1. hexagonal BaNiO3(11-20)/monoclinic Ag2SiS3(001) stack: r²SCAN+rVV10 with HSE06 band edges valence offset (film less substrate) -1.86 eV, conduction offset (film less substrate) -1.18 eV
2. rhombohedral TeO3(01-12)/orthorhombic GeAsSe(001) stack, fit 2: r²SCAN+rVV10 with HSE06 band edges valence offset (film less substrate) -1.43 eV, conduction offset (film less substrate) -0.561 eV
3. hexagonal Zr2N2S(0001)/orthorhombic SrGd2O4(100) stack: r²SCAN+rVV10 with HSE06 band edges (remark: 4f levels left out) valence offset (film less substrate) 1.27 eV, conduction offset (film less substrate) -2.38 eV
4. cubic MgS(100)/cubic MnS(100): r²SCAN+rVV10 work of separation 1.21 J/m², shortest distance across 2.60 Å, interface dipole -0.336 eV
5. tetragonal Pt2Si(112) contact to cubic CaO(100), fit 2: r²SCAN+rVV10 with HSE06 band edges (remark: this method failed a lab check: a barrier's change between two metals on one substrate) electron barrier 2.18 eV, hole barrier 3.13 eV
6. TaS2–1L-GaS interface: r²SCAN+rVV10 unrelaxed work of separation 0.250 J/m², spacing 3.34 Å, work function of the contact 6.13 eV, change of vacuum level on adding the sheet -0.241 eV
7. cubic Au(100) contact to cubic CdO(100): r²SCAN+rVV10 with HSE06 band edges (remark: this method failed a lab check: a barrier's change between two metals on one substrate) electron barrier -0.401 eV, hole barrier 1.28 eV
8. hexagonal Zr(0001)/cubic BAs(111)A, fit 3: r²SCAN+rVV10 (remark: this method failed a lab check: work of separation) work of separation 3.76 J/m²
9. cubic CaF2(111)/trigonal TiS2(0001) stack: r²SCAN+rVV10 with HSE06 band edges valence offset (film less substrate) -3.29 eV, conduction offset (film less substrate) 5.59 eV
10. V2W2Re (I4/mmm): r2SCAN shear modulus 138 GPa, Young's modulus 356 GPa
11. cubic KMgF3(110)/cubic SrF2(110), fit 2: r²SCAN+rVV10 work of separation 0.645 J/m², shortest distance across 2.39 Å, interface dipole 1.56 eV
12. GaN/AlN heterostructure grown on Al0.125Ga0.875N(0001): HSE06 + spin-orbit coupling electron barrier from the first layer into the second 1.37 eV, calculated first layer's gap 3.24 eV, calculated second layer's gap 5.15 eV [experiment: the interface of GaN with AlN: conduction band offset 2.05 eV (in size, along [0001])]